Relaxed structures from a DFT study of an ordered monolayer of the carboxylic acid C13H23F3O2 (R-COOH → RCOO* + ½ H2, R = 12,12,12-trifluorododecyl) on bare Ag(111)

They can include metastable forms, forms that only their symmetry keeps from distorting, and reference structures, such as a clean host or a free molecule. Many lattices were held, and may come from another functional. Learned potentials proposed many of the starting structures, and made any amorphous part.

A slab (12 Ag, 13 C, 3 F, 22 H and 2 O atoms), relaxed in rev-vdW-DF2 with the first 6 atoms held:
52
Lattice="-4.3238 2.4964 0 0 -4.9927 0 0 0 42" pbc="T T F"
Ag 0 -3.328 1
Ag -1.441 -0.832 1
Ag -2.882 1.664 1
Ag -2.883 -1.664 3.354
Ag 0 -1.664 3.354
Ag -1.441 0.832 3.354
Ag -1.439 -2.503 5.725
Ag -0.01 -0.005 5.721
Ag -2.882 0.015 5.758
Ag -0.046 -3.316 8.057
Ag -1.432 -0.846 8.054
Ag -2.89 1.642 8.106
O -3.632 -2.057 9.958
O -1.525 -1.311 10.312
C -2.731 -1.46 10.663
H -4.161 -0.378 11.793
H -2 0.913 11.93
C -3.195 -0.879 11.989
C -2.199 0.08 12.63
H -3.427 -1.728 12.659
H -1.229 -0.432 12.762
H -3.664 1.136 13.83
H -1.506 -2.556 13.945
C -2.69 0.625 13.97
C -1.704 -3.405 14.628
H -2.894 -0.218 14.66
H -0.728 -3.915 14.759
H -3.159 -2.37 15.852
C -2.18 -2.875 15.979
H -1.012 -1.052 15.962
C -1.196 -1.91 16.637
H -2.371 1.266 16.66
H -0.216 -2.413 16.757
H -2.649 -0.891 17.878
H -0.502 -4.566 18.016
C -1.67 -1.398 17.996
H -1.859 -2.261 18.665
C -0.685 -0.446 18.672
H -4.029 1.544 18.78
H -2.13 0.553 19.943
C -1.16 0.026 20.045
H -0.001 -3.137 20.169
H -1.361 -0.855 20.682
C -0.156 -4.06 20.756
H -3.503 -2.076 20.804
C -0.62 -3.71 22.171
H -1.558 -3.134 22.155
F -3.688 0.808 22.334
H -0.808 0.37 22.755
C -3.954 -0.402 22.947
F -2.741 -1.037 23.079
F -0.058 -2.605 24.204

A slab (12 Ag, 13 C, 3 F, 22 H and 2 O atoms), relaxed in rev-vdW-DF2 with the first 6 atoms held:
52
Lattice="-4.3238 2.4964 0 0 -4.9927 0 0 0 42" pbc="T T F"
Ag 0 -3.328 1
Ag -1.441 -0.832 1
Ag -2.882 1.664 1
Ag -2.883 -1.664 3.354
Ag 0 -1.664 3.354
Ag -1.441 0.832 3.354
Ag -1.451 -2.501 5.728
Ag -2.877 0.022 5.739
Ag -0.001 -0.017 5.737
Ag -0.003 -3.327 8.026
Ag -1.419 -0.848 8.046
Ag -2.867 -3.335 8.149
O -1.989 -0.796 10.159
O -3.148 -2.752 10.318
C -2.715 -1.648 10.777
H -0.886 -3.963 12.026
C -3.063 -1.253 12.204
H -3.013 -0.153 12.242
C -0.084 -4.239 12.735
H -2.239 -1.623 12.846
H -0.095 -0.35 12.783
H -0.308 -2.525 14.03
C -0.351 -3.63 14.114
H -2.512 1.237 14.066
C -1.683 0.971 14.748
H -3.851 -1.407 14.802
H -1.73 -0.129 14.866
H -1.855 -2.253 15.981
C -1.908 -3.353 16.103
H -4.07 1.53 16.078
H -1.077 -3.616 16.786
C -3.236 1.271 16.759
H -3.289 0.172 16.892
H -3.397 -1.939 17.974
H -1.289 -0.644 18.113
C -3.449 1.955 18.108
H -2.611 -3.295 18.785
C -0.446 -0.906 18.781
H -0.498 -2.005 18.912
H -0.593 -4.121 20.011
C -0.628 -0.228 20.137
H -2.794 -0.297 20.243
C -1.924 -0.622 20.843
H -4.096 2.013 20.789
H -1.981 -1.723 20.908
C -2.001 -0.021 22.247
H -2.028 1.078 22.212
F -0.057 -2.596 22.394
H -1.12 -0.305 22.841
C -3.204 -0.455 23.026
F -3.26 -1.82 23.193
F -3.252 0.096 24.267

A slab (12 Ag, 13 C, 3 F, 22 H and 2 O atoms), relaxed in rev-vdW-DF2 with the first 6 atoms held:
52
Lattice="-4.3238 2.4964 0 0 -4.9927 0 0 0 42" pbc="T T F"
Ag 0 -3.328 1
Ag -1.441 -0.832 1
Ag -2.882 1.664 1
Ag -2.883 -1.664 3.354
Ag 0 -1.664 3.354
Ag -1.441 0.832 3.354
Ag -2.882 -0.009 5.723
Ag -4.308 2.486 5.721
Ag -1.44 -2.487 5.755
Ag -1.425 -0.859 8.095
Ag -4.272 -0.824 8.052
Ag -2.881 1.644 8.064
O -0.666 -4.558 9.958
O -2.783 1.157 10.307
C -1.583 -4.007 10.675
H -1.195 -2.361 11.915
H -3.369 -1.144 11.863
C -1.186 -3.463 12.036
C -4.16 -1.413 12.585
H -2.007 -3.689 12.738
H -4.133 -2.515 12.665
H -3.93 0.334 13.837
H -1.728 -0.897 13.9
C -3.89 -0.769 13.946
H -0.388 -3.522 14.643
C -2.559 -1.159 14.583
H -2.514 -2.259 14.703
H -2.385 0.608 15.821
H -0.17 -0.595 15.92
C -2.332 -0.493 15.94
C -1.005 -0.864 16.597
H -3.165 -0.758 16.621
H -0.95 -1.964 16.718
H -0.849 -4.087 17.833
H -2.958 -2.793 17.976
C -0.798 -0.195 17.954
H -1.641 -0.46 18.623
C -3.806 1.928 18.633
H -3.756 0.827 18.749
H -3.665 -1.305 19.89
C -3.636 -2.407 20.001
H -1.471 -2.497 20.122
H -0.175 -0.172 20.64
C -2.348 -2.815 20.715
H -2.303 1.076 20.777
C -2.273 -2.22 22.122
H -2.24 -1.12 22.091
F -4.219 0.183 22.273
H -3.158 -2.501 22.712
C -1.075 -2.663 22.904
F -1.029 -4.028 23.07
F -1.022 -2.114 24.146

A slab (28 Ag, 26 C, 6 F, 44 H and 4 O atoms), relaxed in rev-vdW-DF2 with the first 14 atoms held:
108
Lattice="-10.089 -2.4964 0 0 -4.9927 0 0 0 42" pbc="T T F"
Ag -7.206 -5.825 1
Ag -4.324 -5.825 1
Ag -8.648 -3.328 1
Ag -5.765 -3.328 1
Ag -2.882 -3.328 1
Ag 0 -3.328 1
Ag -1.441 -0.832 1
Ag -8.648 -6.657 3.354
Ag -7.206 -4.161 3.354
Ag -4.324 -4.161 3.354
Ag -1.441 -4.161 3.354
Ag -5.765 -1.664 3.354
Ag -2.883 -1.664 3.354
Ag 0 -1.664 3.354
Ag -8.671 -5.017 5.739
Ag -5.791 -5.023 5.705
Ag -2.923 -5.003 5.742
Ag -0.044 -4.982 5.725
Ag -7.243 -2.503 5.681
Ag -4.325 -2.514 5.736
Ag -1.47 -2.494 5.739
Ag -5.825 -3.386 7.963
Ag -8.703 -3.323 8.031
Ag -7.253 -5.817 8.081
Ag -4.364 -5.824 8.088
Ag -2.918 -3.322 8.129
Ag -0.019 -3.291 8.108
Ag -1.474 -0.836 8.078
O -6.78 -2.106 9.949
O -2.183 -4.44 10.084
O -4.645 -1.398 10.268
O -0.181 -3.403 10.366
C -5.648 -2.118 10.566
C -1.129 -4.151 10.763
H -7.195 -4.395 11.298
H -4.74 -3.863 11.321
C -5.481 -3.123 11.688
H -2.219 -1.537 11.826
C -0.964 -4.797 12.134
C -6.757 -3.823 12.138
H -0.002 -0.351 12.093
H -7.515 -3.07 12.422
H -4.987 -2.608 12.529
H -3.048 -5.184 12.59
C -2.087 -0.738 12.578
H -0.806 -3.98 12.863
H -5.763 -5.535 13.004
H -8.264 -5.965 13.076
C -6.485 -4.755 13.315
H -3.022 -3.118 13.681
C -7.741 -5.411 13.879
H -0.845 -1.882 13.94
C -1.815 -1.345 13.957
H -5.981 -4.189 14.124
H -8.444 -4.622 14.213
C -2.915 -2.302 14.421
H -3.885 -1.766 14.426
H -6.773 -2.167 14.704
H -1.697 -0.534 14.703
H -9.268 -2.493 14.962
C -7.432 -6.34 15.051
H -3.886 -4.678 15.49
C -8.672 -6.933 15.714
H -6.846 -5.785 15.81
H -1.707 -3.446 15.81
C -2.677 -2.909 15.805
H -9.322 -6.111 16.075
C -3.789 -3.868 16.238
H -4.759 -3.331 16.228
H -7.716 -3.709 16.514
H -2.578 -2.098 16.552
C -8.334 -2.866 16.881
H -0.108 -1.473 16.885
H -4.768 -1.263 17.321
H -2.594 -5.012 17.636
C -3.565 -4.477 17.622
C -9.563 -3.413 17.602
H -7.698 -2.32 17.606
H -5.648 -4.902 18.043
H -0.094 -0.07 17.962
C -4.676 -5.436 18.059
H -8.612 -5.177 18.42
H -3.469 -3.666 18.369
C -9.206 -4.314 18.783
H -0.99 -2.904 18.867
H -5.603 -2.849 19.269
C -4.442 -6.015 19.454
H -8.543 -3.763 19.476
C -0.341 -2.32 19.546
H -3.471 -1.553 19.476
H -6.525 -6.441 19.848
C -5.551 -1.963 19.926
H -0.939 -1.459 19.892
H -4.345 -5.186 20.176
H -9.488 -6.582 20.426
C -10.034 -5.679 20.746
F -2.027 -4.362 20.797
F -6.677 -4.368 21.185
H -9.37 -5.124 21.43
C -5.32 -2.402 21.375
H -4.394 -2.993 21.469
C -1.124 -3.642 21.559
C -6.439 -3.233 21.936
F -7.633 -2.557 21.976
H -5.216 -1.526 22.035
F -1.832 -2.599 22.094
F -0.76 -4.452 22.592
F -6.186 -3.663 23.205

A slab (28 Ag, 26 C, 6 F, 44 H and 4 O atoms), relaxed in rev-vdW-DF2 with the first 14 atoms held:
108
Lattice="-10.089 -2.4964 0 0 -4.9927 0 0 0 42" pbc="T T F"
Ag -7.206 -5.825 1
Ag -4.324 -5.825 1
Ag -8.648 -3.328 1
Ag -5.765 -3.328 1
Ag -2.882 -3.328 1
Ag 0 -3.328 1
Ag -1.441 -0.832 1
Ag -8.648 -6.657 3.354
Ag -7.206 -4.161 3.354
Ag -4.324 -4.161 3.354
Ag -1.441 -4.161 3.354
Ag -5.765 -1.664 3.354
Ag -2.883 -1.664 3.354
Ag 0 -1.664 3.354
Ag -8.67 -5.028 5.743
Ag -5.816 -5.012 5.718
Ag -2.927 -4.986 5.711
Ag -4.356 -2.516 5.746
Ag -1.463 -2.519 5.698
Ag -0.024 -0.009 5.71
Ag -7.218 -2.51 5.752
Ag -4.355 -5.851 8.028
Ag -1.48 -0.824 7.978
Ag -7.275 -5.877 8.144
Ag -8.701 -3.376 8.057
Ag -5.835 -3.359 8.099
Ag -2.904 -3.352 8.099
Ag -0.037 -3.388 8.095
O -5.052 -4.602 9.959
O -2.467 -2.165 10.044
O -0.3 -2.807 10.283
O -6.85 -5.916 10.396
C -1.304 -2.096 10.599
C -5.781 -5.333 10.739
H -1.03 -5.056 11.009
C -1.122 -0.986 11.621
H -9.138 -3.976 11.971
H -3.936 -3.832 12.031
H -4.463 -1.328 12.035
C -5.243 -5.541 12.146
H -2.064 -0.867 12.181
H -9.311 -6.549 12.378
C -10.001 -3.593 12.544
H -6.042 -5.966 12.773
C -4.626 -4.284 12.766
H -5.423 -3.537 12.946
C -9.648 -7.238 13.174
H -0.118 -1.844 13.332
H -0.472 -4.286 13.61
H -7.679 -2.845 13.838
H -3.084 -5.312 13.884
H -2.644 -2.8 13.88
H -7.773 -5.344 14.08
C -3.876 -4.563 14.07
C -8.58 -2.354 14.26
C -3.242 -3.306 14.665
H -4.555 -5.026 14.811
C -8.183 -6.003 14.869
H -4.038 -2.589 14.947
H -8.939 -3.025 15.065
H -9.09 -5.489 15.244
H -1.53 -4.264 15.579
H -6.276 -1.681 15.637
H -1.214 -1.744 15.686
H -6.315 -4.156 15.84
C -2.347 -3.578 15.874
C -7.173 -6.138 16.008
C -1.746 -2.309 16.478
C -6.743 -4.808 16.624
H -2.923 -4.118 16.65
H -7.601 -6.785 16.799
H -2.564 -1.644 16.82
H -7.634 -4.272 17.004
H -10.036 -5.703 17.283
H -4.86 -5.555 17.38
H -9.805 -3.199 17.503
H -4.765 -3.055 17.585
C -0.787 -2.578 17.638
C -5.733 -4.985 17.758
C -0.233 -1.305 18.277
C -5.244 -3.673 18.369
H -1.3 -3.181 18.411
H -6.183 -5.611 18.551
H -1.072 -0.676 18.636
H -6.109 -3.085 18.729
H -8.526 -4.701 19.083
H -3.42 -4.522 19.174
H -8.276 -2.206 19.334
H -3.131 -2.042 19.316
C -9.369 -4.077 19.439
C -4.263 -3.895 19.521
C -8.825 -2.803 20.086
C -3.715 -2.583 20.08
H -9.892 -4.675 20.206
H -4.758 -4.459 20.331
H -9.664 -7.173 20.435
H -4.532 -1.92 20.403
H -7.043 -3.735 20.945
F -1.769 -3.63 20.999
F -6.641 -6.101 21.085
C -7.905 -3.129 21.265
C -2.817 -2.778 21.274
F -2.259 -1.598 21.686
H -8.443 -3.714 22.027
C -7.355 -1.919 21.959
F -3.478 -3.308 22.341
F -8.332 -6.121 22.497
F -6.496 -2.234 22.966

A slab (28 Ag, 26 C, 6 F, 44 H and 4 O atoms), relaxed in rev-vdW-DF2 with the first 14 atoms held:
108
Lattice="-5.7651 -4.9927 0 1.4413 -7.4891 0 0 0 42" pbc="T T F"
Ag -4.324 -10.818 1
Ag -2.882 -8.321 1
Ag 0 -8.321 1
Ag -4.324 -5.825 1
Ag -1.441 -5.825 1
Ag -2.882 -3.328 1
Ag 0 -3.328 1
Ag -4.324 -9.153 3.354
Ag -1.441 -9.153 3.354
Ag -2.883 -6.657 3.354
Ag 0 -6.657 3.354
Ag -4.324 -4.161 3.354
Ag -1.441 -4.161 3.354
Ag 0 -1.664 3.354
Ag -2.906 -9.958 5.706
Ag -4.345 -7.476 5.731
Ag -1.457 -7.488 5.72
Ag 1.415 -7.474 5.704
Ag -2.929 -4.975 5.724
Ag -0.017 -4.969 5.706
Ag -1.477 -2.484 5.721
Ag -4.384 -10.776 8.022
Ag -1.48 -5.797 8.034
Ag -0.056 -3.33 8.041
Ag -2.884 -8.26 8.072
Ag -0.024 -8.276 8.079
Ag -4.345 -5.808 8.079
Ag -2.911 -3.3 8.067
O -2.914 -10.734 9.93
O -0.045 -0.885 10.047
O -2.907 -8.5 10.338
O -0.269 -3.131 10.27
C -3.054 -9.705 10.699
C -0.09 -1.965 10.741
H 0.751 -6.458 11.718
H 0.185 -4.781 11.784
C -3.449 -10.003 12.128
C 0.865 -5.505 12.264
C 0.018 -1.842 12.254
H -2.765 -10.777 12.513
H -0.636 -8.871 12.513
H -5.393 -5.825 12.515
H -1.702 -3.111 12.509
H -5.003 -7.568 12.609
H -3.308 -9.087 12.725
C -1.352 -2.132 12.884
H -1.233 -6.955 13.528
H -1.607 -5.23 13.525
C 0.502 -5.666 13.741
C -0.967 -5.994 14.008
H 1.143 -6.445 14.201
H 0.754 -4.728 14.276
C -1.365 -2.142 14.414
H -2.022 -9.17 14.533
H -3.109 -3.406 14.516
H -0.649 -2.9 14.789
H -1.015 -1.167 14.805
C -2.77 -2.44 14.938
H -3.05 -7.302 15.367
H -3.388 -5.568 15.358
C -1.283 -6.054 15.505
C -2.749 -6.341 15.828
H -0.645 -6.823 15.984
H -0.989 -5.093 15.974
H -3.279 -11.208 16.42
H -3.602 -9.473 16.408
C -1.496 -9.974 16.452
C -2.949 -10.246 16.859
H -1.164 -9.015 16.896
H -2.279 -3.264 16.884
H -4.811 -7.616 17.211
H -5.131 -5.879 17.209
C -3.031 -6.388 17.331
C -4.495 -6.659 17.672
H -2.396 -7.165 17.8
H -2.722 -5.429 17.793
C -3.141 -10.267 18.37
H 0.793 -6.445 18.44
H 0.532 -4.699 18.452
H -2.772 -9.314 18.788
H -3.934 -3.56 18.805
C -4.576 -10.488 18.852
H -1.09 -1.184 19.009
H -0.796 -2.925 19.079
C -4.764 -6.704 19.176
C -0.473 -1.957 19.502
H -4.139 -7.487 19.644
H -4.44 -5.75 19.635
C -4.659 -10.517 20.382
H -0.831 -6.5 20.43
F -1.548 -8.637 20.714
H -0.899 -4.768 20.722
H -4.024 -11.344 20.756
H -4.197 -9.597 20.79
C -0.312 -5.673 20.938
F -2.709 -3.305 20.967
C -0.747 -1.931 21.006
C -2.207 -2.086 21.348
H -0.41 -0.976 21.44
H -0.198 -2.729 21.534
F -2.608 -6.588 22.398
C -0.288 -5.941 22.448
F -1.006 -9.437 22.681
H 0.163 -6.922 22.663
H 0.328 -5.19 22.974
C -1.642 -5.933 23.122
F -2.111 -4.663 23.325
F -1.596 -6.532 24.349

A slab (16 Ag, 13 C, 3 F, 22 H and 2 O atoms), relaxed in rev-vdW-DF2 with the first 8 atoms held:
56
Lattice="-5.7651 0 0 0 -4.9927 0 0 0 42" pbc="T T F"
Ag -2.882 -3.328 1
Ag 0 -3.328 1
Ag -4.324 -0.832 1
Ag -1.441 -0.832 1
Ag -4.324 -4.161 3.354
Ag -1.441 -4.161 3.354
Ag -2.883 -1.664 3.354
Ag 0 -1.664 3.354
Ag -2.861 -4.977 5.74
Ag -0.008 -4.978 5.728
Ag -4.315 -2.486 5.712
Ag -1.444 -2.48 5.712
Ag -5.76 -3.331 8.034
Ag -4.321 -0.81 8.032
Ag -2.917 -3.314 8.067
Ag -1.451 -0.821 8.092
O -0.721 -2.02 10.023
O -2.598 -3.273 10.301
C -1.517 -2.759 10.72
H -0.156 -4.953 11.458
H -4.772 -3.622 11.689
C -5.671 -4.099 12.118
C -1.077 -3.096 12.128
H -0.774 -2.171 12.648
H -1.936 -3.529 12.661
H -4.361 -1.43 12.921
H -3.288 -0.096 13.344
C -5.396 -4.612 13.531
C -4.227 -0.6 13.643
H -0.547 -0.111 13.915
H -5.217 -3.755 14.209
H -2.998 -2.948 14.524
H -1.968 -1.598 15.011
C -4.089 -1.158 15.061
C -2.916 -2.119 15.251
H -5.03 -1.678 15.334
H -3.995 -0.319 15.777
H -1.679 -4.452 16.145
H -0.706 -3.086 16.704
C -2.839 -2.694 16.664
C -1.652 -3.632 16.889
H -3.779 -3.235 16.887
H -2.795 -1.866 17.399
H -0.451 -0.996 17.873
C -1.637 -4.221 18.299
H -5.27 -4.585 18.4
H -2.576 -4.777 18.472
C -0.444 -0.144 18.576
H -1.64 -3.397 19.037
F -4.743 -2.468 19.522
C -0.476 -0.663 20.017
H -1.353 -1.309 20.183
C -5.022 -1.451 20.406
F -3.889 -0.676 20.459
H -0.549 -4.819 20.732
F -5.153 -2.036 21.636

A slab (16 Ag, 13 C, 3 F, 22 H and 2 O atoms), relaxed in rev-vdW-DF2 with the first 8 atoms held:
56
Lattice="2.8826 4.9927 0 -2.8826 4.9927 0 0 0 42" pbc="T T F"
Ag 0 1.664 1
Ag -1.441 4.161 1
Ag 1.441 4.161 1
Ag 0 6.657 1
Ag 0 3.329 3.354
Ag -1.441 5.825 3.354
Ag 1.441 5.825 3.354
Ag 0 8.321 3.354
Ag 0.004 0.006 5.7
Ag -1.43 2.508 5.717
Ag 1.433 2.486 5.685
Ag -0.006 4.985 5.679
Ag 1.445 4.134 7.998
Ag 0.026 6.659 7.968
Ag -0.034 1.656 8.061
Ag -1.468 4.159 8.088
O -0.648 5.318 9.956
O 0.468 1.714 10.288
C -1.259 6.273 10.582
H 2.109 3.999 11.136
H 0.586 6.859 11.464
C -0.487 6.921 11.717
C -0.897 8.358 12.036
H 0.908 3.4 12.28
H -0.619 6.276 12.608
H -0.366 1.045 12.774
H -1.878 3.931 12.896
C -0.065 8.924 13.187
C 2.409 5.338 13.624
H 1.331 5.339 13.884
H -0.138 8.24 14.057
H 0.079 2.964 14.415
H -1.47 5.815 14.58
C 0.331 0.852 14.822
C -0.045 2.266 15.265
H -1.123 2.295 15.522
H -2.681 5.147 15.672
H 0.555 4.885 16.066
H -1.031 7.72 16.202
C 0.773 2.765 16.456
C 0.406 4.179 16.906
H -0.674 4.217 17.148
H 0.643 2.066 17.307
H 0.955 6.782 17.845
H 2.289 4.648 17.871
C 1.211 4.643 18.119
C 0.796 6.023 18.632
H 1.095 3.907 18.936
H -0.285 6.018 18.856
F -1.579 3.782 19.576
H -0.227 1.485 19.692
C 1.572 6.413 19.893
C 1.151 7.737 20.472
H 1.433 5.659 20.685
F -0.169 7.751 20.846
F -1.002 3.083 21.575

A slab (16 Ag, 13 C, 3 F, 22 H and 2 O atoms), relaxed in rev-vdW-DF2 with the first 8 atoms held:
56
Lattice="-5.7651 0 0 0 -4.9927 0 0 0 42" pbc="T T F"
Ag -2.882 -3.328 1
Ag 0 -3.328 1
Ag -4.324 -0.832 1
Ag -1.441 -0.832 1
Ag -4.324 -4.161 3.354
Ag -1.441 -4.161 3.354
Ag -2.883 -1.664 3.354
Ag 0 -1.664 3.354
Ag -2.9 -4.97 5.739
Ag -4.325 -2.469 5.729
Ag -1.457 -2.493 5.694
Ag -5.76 -0.002 5.728
Ag -0.011 -3.333 8.025
Ag -1.422 -0.822 8.002
Ag -2.918 -3.34 8.067
Ag -4.358 -0.829 8.137
O -2.153 -2.293 9.958
O -3.789 -0.771 10.365
C -2.707 -1.362 10.661
H -1.384 -4.981 11.55
H -0.337 -2.319 11.589
C -1.927 -0.896 11.884
C -0.939 -1.927 12.427
H -2.645 -0.553 12.648
H -1.501 -2.788 12.835
H -5.162 -0.554 13.057
H -4.251 -2.895 13.181
C -5.758 -1.378 13.494
C -4.827 -2.468 14.028
H -0.57 -0.938 14.332
H -5.438 -3.302 14.424
H -3.215 -1.191 14.72
H -2.438 -3.606 14.824
C -3.86 -1.999 15.115
C -2.982 -3.126 15.662
H -4.435 -1.546 15.947
H -3.629 -3.916 16.093
H -1.328 -1.876 16.286
H -0.534 -4.251 16.445
C -1.978 -2.661 16.717
C -1.109 -3.79 17.274
H -2.523 -2.173 17.548
H -1.756 -4.591 17.677
H -5.242 -2.538 17.946
H -4.508 -4.965 18.138
C -0.141 -3.321 18.361
C -5.054 -4.448 18.95
H -0.71 -2.835 19.177
H -5.708 -0.206 19.426
H -3.342 -3.209 19.497
F -2.561 -0.781 19.755
C -4.052 -3.906 19.972
C -3.236 -4.968 20.655
H -4.568 -3.344 20.769
F -3.996 -0.818 21.419
F -2.282 -4.436 21.475
